Within RPBE ΔSCF on r²SCAN+rVV10 geometries, a Cl atom (in C10H10ClHf; bonded to Hf, and to Ru of the surface) of reacted HfCp2Cl2 (split into C10H10ClHf (on Ru) and Cl (on Ru)) on bare Ru(0001) slab (0.99 nm⁻² coverage) (remark: not checked against measurements; other products may be lower) is found to have a core-level Cl 2p3/2 binding-energy shift (relative to Cl bonded to Hf in gaseous HfCp2Cl2, after adding the adsorbate-free surface's work function) of -0.27 eV.
the process e⁻ + VO(NH2)2 → VO(NH2) + NH2⁻ (dissociative attachment, gas phase) was studied in CCSD(T)//ωB97X-D3(BJ) (remark: not checked against measurements; some of this molecule's thresholds have a large triples correction), where its thermochemical threshold at 0 K equals 3.64 eV.
RuO4 adsorbate on dimerized Si0.5Ge0.5(100), 2×1 reconstruction, every dimer atom carrying exactly one H (molecularly adsorbed at 0.82 per nm²) was studied in rev-vdW-DF2//r²SCAN+rVV10 (remark: not checked against measurements; the gap nearly closes, so it's sensitive to the cell and method; one random arrangement of the alloy; at best metastable, as a reacted form is lower in r2SCAN+rVV10; a bond of the surface opens), where its energy of adsorption, negative when adsorption is favorable equals -2.86 eV.
Within ωB97M-V/SMD//B3LYP-D4, the second transition state in the aqueous oxidation of the Si-Ge bond of SiH(OH)2-GeH3 (a cluster model of SiGe) by HO2⁻ (3 further explicit waters, etchant at 1 mol/L, multistep oxidation; at this point: Ge-O forms, Si-Ge breaks, O-O breaks and H transfer) is found to have a bond order (Wiberg) of the Si–Ge linkage to the departing fragment of 0.57, an IAO charge on the central Si atom of 1.42 e and a leaving-germanium IAO charge of 0.02 e.
Within rev-vdW-DF2, Al(CH3)3Cl(a) → Al(CH3)3(a) + Cl(a) on CoAl(110)-Al/Co (remark: this method missed its lab check; the barrier may be too low, as DFT didn't follow the whole path) is found to have an ETS − EIS, with the adsorbed reactant as initial state of 0.12 eV.
Within rev-vdW-DF2, the sublimation Al2(NEt2)2H4(s) → Al2(NEt2)2H4(g) (molecular crystal, space group P21/c, 2 formula units per primitive cell) (remark: this method missed its lab check on differences between like compounds; probably too high, as the crystal has no thermal expansion or disorder; a very soft mode may overstate the entropy and pressure) is found to have a Δ_subS at 298 K and 1 bar of 202 J/(mol K).
Within hybrid DFT (HSE06), the complex formed by substitutional N on the O site and substitutional B on the Si site in quartz (SiO2) [P3_221, #154] (charge -1, spin 1/2, about C1 symmetry, nucleus: O with 1 B at 1.47 Å and 1 Si at 1.58 Å, 2.42 Å from the atom with the most spin) is found to have a ¹⁷O A-tensor eigenvalue of smallest magnitude of -16.7 MHz, an intermediate-magnitude principal value of the ¹⁷O hyperfine tensor of -16.9 MHz, a ¹⁷O principal hyperfine coupling constant (largest in magnitude) of -34.9 MHz and a core correction A1c to the ¹⁷O Fermi-contact hyperfine coupling of 4.42 MHz.
an isolated pair of neutral S and Cu atoms (lowest electronic state found) was studied in scalar-relativistic r²SCAN, where its highest occupied molecular orbital energy at a separation of 1.8 Å equals -5.41 eV.
The metal atom (of those within 4 Å) whose 1s level changes most at interstitial H (charge +1) in amorphous 3:1:1 indium-gallium-zinc oxide was studied in r²SCAN ΔSCF (remark: not checked against measurements; a learned potential made the glass; some sites include a lasting rearrangement of the glass), where its 1σ scatter in ΔEB(In 3d) over 11 sites where the atom is In equals 0.17 eV.
Heusler Pd2ScAl [Fm-3m, #225] (r2SCAN-relaxed structure) was studied in r²SCAN + spin-orbit coupling + Boltzmann transport with a constant relaxation time (remark: the same calculation in r2SCAN missed its lab check on Hall coefficients for a constant mean free path; the lattice has imaginary phonons at 295 K in one or more functionals), where its weak-field ordinary Hall coefficient at 295 K equals 0.572 ×10⁻¹⁰ m³/C.
Within DFT (r2SCAN), a Ga atom (bonded to 4 O; 3.56 Å from the defect) at an O vacancy holding one H (charge -1; as H on metal; the missing O was bonded to 1 Ga and 2 Zn; nearest metals Zn at 1.6 Å, Ga at 1.7 Å, Zn at 2.1 Å, Zn at 2.8 Å and Zn at 3.7 Å) in amorphous InGaZnO4 with a low mass density of 5.24 g cm⁻³ (remark: not checked against measurements; a learned potential made the glass; it may ionize in a larger cell; metals trap two of the electrons, and in HSE06 such forms are almost never as stable as charge +1; without the cell's charged background, about 0.2 eV higher per unit of positive charge; with the core hole its sign may differ) is found to have an initial-state Ga 1s binding energy relative to the average for gallium in the defect-free film of 0.00 eV and an initial-state Ga 1s core-level binding energy shift relative to the same atom in the defect-free structure of -0.05 eV.
rock-salt NbC [Fm-3m, #225] (r2SCAN-relaxed structure) was studied in HSE06 + Boltzmann transport with a constant mean free path (remark: the same calculation in r2SCAN missed its lab check), where its apparent Hall density at T = 295 K based on the magnitude of the average RH equals 6.65 ×10²² cm⁻³ and its Hall mobility at 295 K normalized to a 1 nm mean free path equals 1.31 cm² V⁻¹ s⁻¹.
Si3Ge:Al (P-4m2, 12.5% of Ge sites, [Al] = 1.5×10²¹ cm⁻³) (ordered alloy, periodically repeated neutral dopants, lattice constants fixed at the undoped r2SCAN values, no SOC) was studied in TASK on r²SCAN geometries (remark: the same calculation in HSE06 missed its lab check), where its c-axis optical effective mass of the pure host with the Fermi level rigidly shifted to give the same hole density equals 0.344 mₑ and its rigid-band in-plane (⊥ c) optical effective mass of the undoped host at the same hole density equals 0.343 mₑ.
an isolated neutral Ag–W atom pair (head-on approach along the lowest potential curve found, at the stated c.m. energy) was studied in scalar-relativistic r²SCAN (remark: not checked against measurements), where its turning-point distance for a collision energy of 300 eV equals 0.962 Å, its turning-point distance for a collision energy of 1000 eV equals 0.730 Å and its turning-point distance for a collision energy of 3000 eV equals 0.537 Å.
zinc-blende-type Al0.83Sc0.17N alloyed with Y at a cation fraction of 2.08% (no applied stress, one SQS realization with cell contents Al39Sc8YN48) was studied in DFT (r2SCAN) (remark: not checked against measurements), where its ΔE relative to wurtzite equals 76.1 meV per formula unit.
TiN [Fm-3m] (in biaxial tension in (100), equal strains in the plane, free along its normal) was studied in DFT (r2SCAN), where its minimum phonon frequency over q-points commensurate with a small supercell at a biaxial strain of 4% (excluding acoustic modes at Γ, imaginary given as negative) equals 2.14 THz.